Computed values

| Compound | System | Functional | Remark | Result |
|---|---|---|---|---|
| amorphous InGaZnO4 | In atom (bonded to 5 O; 2.68 Å from the defect) at an O vacancy holding two H (charge +2; as one H on metal and a hydroxyl; the missing O was bonded to 3 In; nearest metals In at 2.0 Å, In at 2.1 Å, In at 2.3 Å, Zn at 3.1 Å and In at 3.2 Å) | DFT (r2SCAN) | such values missed their lab check, which had only other elements; a learned potential made the glass | indium-115 quadrupolar coupling C_Q -177 MHz; EFG asymmetry parameter η 0.52 |
| a-InGaZnO (In:Ga:Zn = 4:2:3) | In atom (bonded to 6 O; 3.85 Å from the defect) at an O vacancy (charge +2; the missing O was bonded to 3 In and 1 Ga; nearest metals In at 2.0 Å, In at 2.4 Å, In at 2.7 Å, Ga at 2.9 Å and In at 3.2 Å) | LAK on r2SCAN geometries | such values missed their lab check, which had only other elements; a learned potential made the glass | indium-115 quadrupolar coupling C_Q -157 MHz |
| amorphous In-Ga oxide (In:Ga = 2:1) | In atom (bonded to 6 O; 3.23 Å from the defect) at interstitial H (charge -1; as H on metal; nearest metals In at 1.9 Å, In at 1.9 Å, Ga at 2.5 Å, Ga at 2.6 Å and In at 3.2 Å) | LAK on r2SCAN geometries | such values missed their lab check, which had only other elements; a learned potential made the glass; usually not the lowest form at this charge; includes a lasting rearrangement of the glass | indium-115 quadrupolar coupling C_Q -158 MHz |
| a-InGaZnO (In:Ga:Zn = 2:1:1) | In atom (with a share of the trapped electrons; neighbours O at 2.11, 2.20, 2.28 and 2.28 Å; nearest metal In at 2.91 Å; 2.24 Å from the defect) at an O vacancy (charge 0; the missing O was bonded to 4 In; nearest metals In at 1.9 Å, In at 2.2 Å, In at 2.6 Å, In at 2.7 Å and Zn at 3.2 Å) | DFT (r2SCAN) | such values missed their lab check, which had only other elements; a learned potential made the glass | indium-115 quadrupolar coupling C_Q -186 MHz; EFG asymmetry parameter η 0.39 |